Calculated properties

Task: estimate the LAK on r²SCAN geometries result for an O atom (bonded to 4 Zn; 3.35 Å from the defect) at an O vacancy (charge 0; the missing O was bonded to 4 Zn; nearest metals Zn at 1.6 Å, Zn at 1.7 Å, Zn at 1.7 Å, Zn at 2.0 Å and Zn at 3.1 Å) in amorphous Ga-Zn-O with Ga:Zn = 1:5 (remark: such values missed their lab check; a learned potential made the glass).
Answer: electric quadrupole coupling constant C_Q of the O-17 nucleus 2.56 MHz

Q: What does rev-vdW-DF2 give for a bilayer of GaSe-type In2SSe (Se-In-In-S from the bottom) on GaSe-type In2SSe (S-In-In-Se from the bottom) in AbbA AccA stacking (registry given bottom first, anions in caps) (remark: not checked against measurements; sensitive to the choice of valence shells)?
A: The relative energy with respect to AbbA BaaB stacking is 78.52 meV per unit cell and the perpendicular distance between facing atomic planes of neighbouring layers is 3.744 Å.